Calculated properties

## A-lanthanum(III) oxide, N-vacancy pair (NO–VO), charge 0, spin 1/2, on the O site with 6 La at a mean 2.73 Å and the O site with 4 La at a mean 2.39 Å, about Cs symmetry, nucleus: La with 6 O at 2.30 to 2.71 Å, 3.91 Å from the atom with the most spin, mean of 2 alike
HSE06 results
remark: the isotropic part lacks core polarization
A_iso(¹³⁹La): 139 MHz
anisotropic ¹³⁹La hyperfine coupling constant b (A∥ = a + 2b): 23.0 MHz